First-principles data

GaAs(110) surface without adsorbates, neutral Ge atom on Ga's site, in-plane supercell area 1.35 nm²
functional: r²SCAN+rVV10
remark: this method missed its lab check
segregation energy from the sixth atomic layer to the top atomic layer (negative if favourable): -0.89 eV
segregation energy from the sixth atomic layer to the second atomic layer (negative if favourable): -0.26 eV
segregation energy from the sixth atomic layer to the third atomic layer (negative if favourable): -0.20 eV
segregation energy from the sixth atomic layer to the fourth atomic layer (negative if favourable): -0.06 eV

+3.0% biaxially strained clean GaAs(110), neutral P atom on As's site, in-plane supercell area 1.44 nm²
functional: rev-vdW-DF2//r²SCAN+rVV10
remark: r2SCAN+rVV10 missed its lab check
segregation energy from the sixth atomic layer to the top atomic layer (negative if favourable): 0.18 eV
segregation energy from the sixth atomic layer to the second atomic layer (negative if favourable): 0.00 eV
segregation energy from the sixth atomic layer to the third atomic layer (negative if favourable): 0.02 eV
segregation energy from the sixth atomic layer to the fourth atomic layer (negative if favourable): 0.00 eV